DFT results

crystal & space group & case & theory & remark & result \\
\hline
h-boron nitride & #194 & antisite nitrogen on the boron sublattice next to a boron monovacancy, at the measured lattice, charge +1, spin 1, about C2v symmetry & r2SCAN on HSE06 geometries & - & net spin on all the B atoms 0.29 electrons; net spin on all the N atoms 1.71 electrons \\
isolated Pt adatom on Cu(110) under 3% biaxial tensile strain & - & - & transition-state theory on r2SCAN+rVV10 & not checked against measurements; the adatom is metastable, as it's lower once it enters or rearranges the surface & rate per path of hopping in the second easiest direction (25 °C) 1.6e-20 s⁻¹; rate per path of hopping in the second easiest direction (100 °C) 4.3e-14 s⁻¹; rate per path of hopping in the second easiest direction (250 °C) 9.2e-07 s⁻¹; rate per path of hopping in the second easiest direction (400 °C) 0.011 s⁻¹ \\
SiCl4* dissociation to SiCl3* + Cl* at the (100) surface of rhodium & - & - & r2SCAN+rVV10//rev-vdW-DF2 & not checked against measurements & reaction energy (each species adsorbed separately) -2.47 eV \\
second transition state in the aqueous cleavage of the Ge-Ge bond of Ge(OH)3-GeH3 (a cluster model of germanium) by water (helped by NH3) & - & 3 further explicit waters, etchant at 1 mol/L, associative path; at this point: Ge-Ge breaks & ωB97M-V/SMD//B3LYP-D4 & - & Ge-Ge Wiberg bond order (bond to the leaving group) 0.15; intrinsic atomic orbital charge on the central Ge 1.72 e; intrinsic atomic orbital charge on the leaving Ge -0.39 e \\
argon solute at the Σ3[1-10](111) symmetrical tilt grain boundary in body-centered cubic molybdenum & - & one solute atom per 0.69 nm² & DFT (r2SCAN) & not checked against measurements & free-surface segregation energy from a substitutional site in bulk Mo (negative if bound) (solute left where the cleavage finds it) -6.79 eV \\
C-type yttria & - & substitutional calcium on the yttrium site next to substitutional calcium on the yttrium site, charge -1, spin 1/2, on the Y site with 6 O at a mean 2.28 Å and the Y site with 6 O at a mean 2.28 Å, about C1 symmetry, nucleus: O with 2 Y at 2.29 to 2.32 Å and 2 Ca at 2.49 to 2.63 Å, with the most spin & hybrid DFT (HSE06) & this charge is never the stable one & isotropic ¹⁷O hyperfine coupling a -37.9 MHz; axial ¹⁷O hyperfine coupling b (A∥ = a + 2b) -122 MHz; quadrupole coupling eQVzz/h of ¹⁷O -15.5 MHz; field-gradient asymmetry η 0.04; net spin on the atom (in its Voronoi cell) 0.844 electrons; net s spin on the atom (in its PAW sphere) 0.011 electrons \\
the aqueous cleavage of the Si-N bond of Si(OH)2F-NHSiH3 (a cluster model of silicon nitride) by water (helped by NH3) & - & 3 further explicit waters, etchant at 1 mol/L, associative path & ωB97M-V/SMD//B3LYP-D4 & this method missed its lab check; ωB97M-V's Si-N barriers are far below those from measured etch rates & gas-phase electronic part of the Gibbs energy barrier at 25 °C -61.9 kJ/mol; continuum solvation part of the Gibbs energy barrier at 25 °C 31.2 kJ/mol; zero-point part of the Gibbs energy barrier at 25 °C 12.5 kJ/mol; thermal enthalpy part of the Gibbs energy barrier at 25 °C -2.1 kJ/mol; entropic (-TΔS) part of the Gibbs energy barrier at 25 °C 56.7 kJ/mol \\
gaseous W(CO)5(thf) & - & name: pentacarbonyl(tetrahydrofuran)tungsten & ωB97X-D3(BJ) & - & zero-point energy 4.387 eV \\
H_i in a-Sn-Zn-O (Sn:Zn = 1:2) & - & 154-atom sample no. 3 & r2SCAN + transition-state theory & a learned potential made the glass; the activation energy is too high, to judge by measurements on In-Ga-Zn oxides & log10 of the defect's diffusivity in cm²/s (charge +1, at 100 °C) -16.3; log10 of the defect's diffusivity in cm²/s (charge +1, at 200 °C) -13.1; log10 of the defect's diffusivity in cm²/s (charge +1, at 300 °C) -11.1; log10 of the defect's diffusivity in cm²/s (charge +1, at 400 °C) -9.7 \\
Os2Al3 & I4/mmm & free-standing 0.63 nm diameter [100] nanowire, 7 atoms per repeat, as Al4Os3, 300 K, current along the wire & PBEsol on rescaled r2SCAN geometries & not checked against measurements; functionals differ widely on its moments & ballistic conductance (Fermi level shifted by -0.2 eV) 6.50 G₀; ballistic conductance (Fermi level shifted by -0.1 eV) 5.31 G₀; ballistic conductance (Fermi level shifted by +0.1 eV) 3.94 G₀; ballistic conductance (Fermi level shifted by +0.2 eV) 3.96 G₀ \\
single Zn adatom at a close-packed step of V(110) & - & - & transition-state theory on r2SCAN+rVV10 with PBEsol's prefactor & this method missed its lab check on barriers; the program warned about an electronic state & rate per path of descending the step by a hop (25 °C) 0.72 s⁻¹; rate per path of descending the step by a hop (100 °C) 230 s⁻¹; rate per path of descending the step by a hop (250 °C) 170000 s⁻¹; rate per path of descending the step by a hop (400 °C) 6.6e+06 s⁻¹ \\
ordered Hf0.5Zr0.5O2 & #7 & substitutional aluminum on the zirconium site next to substitutional lanthanum on the hafnium site, polar orthorhombic phase, Hf and Zr in alternate (001) planes, charge -1, spin 1/2, about C1 symmetry, nucleus: O with 1 O at 2.11 Å, 1 Zr at 2.12 Å and 2 Hf at 2.13 to 2.17 Å, 2.11 Å from the atom with the most spin & DD-PBE0 on HSE06 geometries & this charge is never the stable one & isotropic ¹⁷O hyperfine coupling a -68.1 MHz; axial ¹⁷O hyperfine coupling b (A∥ = a + 2b) -75.4 MHz; quadrupole coupling eQVzz/h of ¹⁷O -6.50 MHz; net spin on the atom (in its Voronoi cell) 0.455 electrons \\
4H-silicon carbide & - & substitutional aluminum on the carbon site, 4H polytype, charge -1, on the C site with 4 Si at 1.89 Å, atom: Al with 4 Si at 2.17 to 2.18 Å, part of the defect & r2SCAN ΔSCF & such values missed their lab check, which had only other elements; metastable, as the same atoms form a lower defect & core-level Al 2p binding-energy shift (relative to Al on Si's site at charge -1) -3.19 eV; initial-state part of the Al 2p shift (relative to Al on Si's site at charge -1) -2.54 eV; final-state (screening) part of the Al 2p shift (relative to Al on Si's site at charge -1) -0.65 eV \\
bulk solid phase of ScF3 & Pm-3m & etch reaction ScF3(s) + 2 CF3COOH(g) → ScF(CF3COO)2(g) + 2 HF(g) & rev-vdW-DF2//r2SCAN+rVV10 & only r2SCAN+rVV10 has a lab check's verdict & overall reaction energy per atom removed 2.94 eV \\
monoclinic ZrO2 & P21/c & Ga on Zr's site next to Si on Zr's site, charge -1, atom: Ga with 6 O at 1.92 to 2.09 Å, part of the defect & DFT (r2SCAN) & - & Bader charge of Ga (ground state) 2.00 e \\
ZrO2 (polar orthorhombic Pca2₁) doped with Sc on 12.5% of the cation sublattice and charge-balanced by vacancies on 3.12% of O sites & - & (111) film at 0% biaxial strain, one quasi-random Zr28Sc4O62 cell, lowest unconstrained path found for polarization reversal in 32 formula units & DFT (r2SCAN) & not checked against measurements; the polar phase is strongly distorted & switching barrier 10.7 meV per formula unit \\